r2SCAN+rVV10 predicts that a short-circuited Ru(0001)/Hf0.5Zr0.5O2(111)/Ru(0001) capacitor with a polar Pca2_1 film (6 cation planes thick, ordered alloy, hcp Ru strained to fit the film, abrupt single-domain model, polarization counted from cubic fluorite, with 1/2 F added for each outermost cation at its top interface, polarized away from the top interface, at the interface that the polarization points away from) (remark: not checked against measurements) has a height of the first electrode layer above the film's outermost cations of 3.60 Å, a rumpling of the electrode's first atomic plane of 0.11 Å, a Bader charge per unit area of the electrode half nearer the interface of 3.42 e/nm², an avg. Bader charge, outermost film F of -0.79 e, an avg. Bader charge, outermost film O of -1.18 e and a greatest out-of-plane protrusion of the film's F atoms past its interfacial cation layer of 1.17 Å.